Calculated properties

Zr4TiN5 in I4/m, (110) surface, 5.0 Å film
functional: MACE-MPA-0 (machine-learned potential)
E_surf: 2.19 J m-2

aluminium orthovanadate (AlVO₄) in C2/m
functional: PET-MAD-S 1.6 (machine-learned potential)
volume: 10.6 Å^3/atom

Fe₁₀GaSn₅ intermetallic in Immm
functional: SevenNet-l3i5 (machine-learned potential)
remark: doubtful: it relaxed to a cell whose proportions differ from the given one's by over 8%
speed of sound (shear waves, polycrystal): 1.897 km s⁻¹
Debye temperature from elastic constants: 260.6 K

Hf₄Se₅Te₃ in P3m1, Sb_Se (site 3 of 5), 1 of 15 replaced
functional: rev-vdW-DF2
remark: doubtful: the average over energy may be far from the value at the Fermi level itself, and can even change the other way
electronic density of states near the Fermi level (within about 0.4 eV): 0.263 states/eV per atom

praseodymium oxytelluride (Pr₂O₂Te) in I4/mmm
functional: HSE06
maximum local spin moment: 1.892 Bohr magnetons

Au3Cu2Ge in P4/mmm
functional: AM05
electronic density of states near the Fermi level (within about 0.4 eV): 0.327 states/eV per atom

RbAgH₂Br₄ in I222, (010) facet, 12.1-Å-thick slab
functional: r²SCAN
remark: doubtful: the cells may differ in a second way, such as a distortion that only some of them made, so their differences needn't come from the stated change
E_surf: 0.08 J m-2

In₃Ga₂N₅ (indium gallium nitride) in I4̄m2, Al_Ga, 1 of 10 replaced
functional: GGA-PBEsol
substitution energy: -1.65 eV

Hf₂VS₄Se₂ in C2/m
functional: r2SCAN+D3(BJ)
mean layer spacing: 5.886 Å

LaZrSi (lanthanum zirconium silicide) in P4/nmm, Nb_Zr, 1 of 8 replaced
functional: r²SCAN
unit-cell edge length a: 4.297 Å
unit-cell parameter c: 8.064 Å
mean distance between the dopant and its 8 nearest neighbours: 2.880 Å
volume change per atom: -1.217 %

akimotoite (MgSiO3) in R-3, Sb substituting for Mg, 1 in 14
functional: DD-RSH-CAM
calculated electronic gap between occupied and empty levels: 3.897 eV
total magnetization of the cell: 1 Bohr magnetons
maximum local spin moment: 0.219 Bohr magnetons

Na₂CrF₄ (sodium chromium fluoride) in P2₁/c, (010) facet, 14.0-Å-thick slab
functional: r2SCAN+rVV10
CBM depth below vacuum: 1.03 eV

ScZr2Ni2 in P4/mbm, (100) surface, 7.3 Å film
functional: HSE12s
work function Φ: 3.81 eV

Ca₂CdI₆ (calcium cadmium iodide) in C2/m, two-dimensional structure, 1 layer thick
functional: HISS
calculated Eg: 4.25 eV

BaPdO₃ (barium palladium oxide) in P6₃mc, (101̄0) facet, 19.6-Å-thick slab
functional: HSE06
E_vac − E_VBM: 4.92 eV

Ti2Pd2Ag in P4/mbm
functional: GGA-PBEsol
lowest ω_opt(Γ) (< 0 if imaginary): 60.26 cm-1